DFT results

When YAgGe in P63mc is calculated with DFT (LDA), the electronic DOS in a window of about ±0.2 eV centered on the Fermi energy is 0.157 states/eV per atom.
When CdZn4S4Se in R3m is calculated with DFT-PBEsol (remark: doubtful), the direction-averaged optical dielectric constant is 6.561, the average lattice thermal conductivity at 300 K is 5.739 W/m·K, the phonon thermal conductivity perpendicular to the c-axis at 300 K is 7.030 W/m·K, the lattice thermal conductivity in the c direction at 300 K is 3.158 W/m·K, the average lattice thermal conductivity of the isotopically pure crystal at 300 K is 5.966 W/m·K and the mean long-wavelength refractive index is 2.562.
We ran PET-MAD-S 1.6 (machine-learned potential) on Li2PtSn in F-43m and found that its lowest zone-center optical phonon frequency (negative if imaginary) is 131.1 cm^-1.
We ran optB88-vdW on SrZnCdF6 in P312 and found that its average volume per atom is 16 Å³ per atom.